calcite-type VBO3, under biaxial strain of +1% in the (0001) plane, other dimensions fixed / PBE / computed band gap 0.0 eV
ZnSe2 in P6_3/mmc / r²SCAN+rVV10 / computed band gap 0.0 eV
GeSi8C in Imm2 / PBE / computed band gap 0.0 eV
FeInAsS in P4/nmm / PBE / computed band gap 0.0 eV
FeZnPBr in Pm, ε_biax = +1.6% in the (100) plane / PBEsol / computed band gap 0.0 eV
SbGa3Al2N6 in P3m1 / r²SCAN / computed band gap 0.0 eV
ZrNbCN in R3m, ε_biax = +1% in the (0001) plane / PBEsol / computed band gap 0.0 eV
ScGe2SbTe5 in P3m1 / HSEsol / computed band gap 0.6 eV